Simulation summary

Task: estimate the DFT (PBEsol) result for zincblende SiC (remark: doubtful: it includes the strain energy of another functional's geometry).
Answer: energy relative to the P63mc (form 1) structure 1.08 meV/atom